Computed values

TiSnO4 (P-4m2) | DFT-PBE | calculated electronic band gap: 2.2 eV